initially bare AlN(10-10), after adsorbing 2.2 HCl per nm², 0.93 nm² cell | r2SCAN+rVV10 | mean Bader charge before the modification (surface Al bonded to 1 Cl of the added atoms) 2.43 e | mean Bader charge after the modification (surface Al bonded to 1 Cl of the added atoms) 2.50 e | mean length of the intact back bonds to N before the modification (surface Al bonded to 1 Cl of the added atoms) 1.810 Å | mean length of the intact back bonds to N after the modification (surface Al bonded to 1 Cl of the added atoms) 1.876 Å
originally adsorbate-free amorphous HfO<sub>2</sub> following an uptake of 10.0 HBr per nm², 1.20 nm^2 surface supercell | r2SCAN+rVV10 (remark: a rebuilt layer, which a real surface needn't reach; one patch of a glass that a learned potential made) | mean Bader charge before the modification (surface Hf bonded to 1 Br of the added atoms) 2.66 e | mean Bader charge after the modification (surface Hf bonded to 1 Br of the added atoms) 2.69 e | mean length of the intact back bonds to O before the modification (surface Hf bonded to 1 Br of the added atoms) 2.109 Å | mean length of the intact back bonds to O after the modification (surface Hf bonded to 1 Br of the added atoms) 2.125 Å